Computed values

When Y substituting for Cd in chalcopyrite CdSiAs2 in I-42d (1 in 8) is calculated with r2SCAN meta-GGA (remark: doubtful: the moment doesn't fit the electron count, so bands are partly filled on this k-mesh), the net spin magnetic moment per cell is 0.805 μ_B and the maximum site-projected spin moment is 0.129 μ_B.